DFT results

r2SCAN meta-GGA gives monoclinic AgSr2SbO6 [P2_1/c] (T = 600 K) a cubic forces at classical thermal displacements percent of harmonic of 24, a four phonon percent of heat carrying phonons scattering of 18 and a tunnelling percent of conductivity of 24.
HSE06+SOC predicts that Rb2SnI6 [Fm-3m] has a undoped conductivity over relaxation time (300 K) of 2.9e-05 ×10¹⁸ per Ω m s, a undoped conductivity over relaxation time (600 K) of 0.019 ×10¹⁸ per Ω m s and a undoped conductivity over relaxation time (900 K) of 0.22 ×10¹⁸ per Ω m s.